Computed values

When D022 VAl3 (I4/mmm) (+2% biaxial strain in the (001) plane) is calculated with r²SCAN, the average v_F is 2.201 10⁵ m/s, the elastic strain energy is 11.20 meV per atom and the mean biaxial stress (tension positive) is 5.941 GPa.